compound & space group & case & method & remark & result \\
\hline
TiSe3 & P21/m & - & LDA & - & lowest optical phonon frequency at Γ (imaginary shown as negative) 46.88 1/cm \\
HfTiOS & P63mc & - & PBEsol & - & C33 292.7 GPa; C44 124.2 GPa; Voigt-Reuss-Hill Poisson ratio ν_VRH 0.295; longitudinal acoustic velocity (polycrystalline average) 5.889 km s⁻¹; polycrystalline transverse sound velocity 3.176 km s⁻¹; Debye temperature (elastic) 451.1 K \\
RbAlPH & P63mc & - & PET-OMAD-S (machine-learned potential) & without LO-TO splitting & highest Γ-point phonon frequency 1649 1/cm \\
LuScGe2O7 & C2 & - & r2SCAN & - & lowest optical phonon frequency at Γ (imaginary shown as negative) 82.23 1/cm; average electronic part of the relative permittivity 3.480; static refractive index n(0) averaged over directions 1.865 \\
BaZn & R-3m & - & BEEF-vdW & - & formation energy from the elements -0.22 eV/atom \\
cristobalite-type PNO & I212121 & +1.6% uniaxial strain parallel to [100] & r²SCAN+D4 & - & strain energy 0.993 meV per atom; stress along the uniaxial loading direction (positive for tension) 1.629 GPa \\
ordered Zr0.5Ti0.5SeTe & P3m1 & - & r²SCAN+D3(BJ) & - & density 5.797 g/cm3; mean nearest-neighbour (NN) spacing 2.688 Å; a 3.771 Å; length of lattice vector c 12.85 Å; average distance from the Zr site to its 6 nearest neighbors 2.776 Å \\
zircon-type LuVO4 & I41/amd & - & PBEsol & - & lowest optical phonon frequency at Γ (imaginary shown as negative) 93.15 1/cm \\
Sr2FeO2F2 & I4/mmm & - & HSE03 & without LO-TO splitting & highest Γ-point phonon frequency 483 1/cm \\
Ge5Si & P3m1 & - & HSE06 & - & calculated minimum vertical band gap 1.129 eV \\
Rb2TeBr5Cl & I4 & - & r2SCAN & - & formation energy from the elements -1.34 eV/atom \\
CaLaAuGa & F-43m & - & LDA & - & formation energy from the elements -0.67 eV/atom \\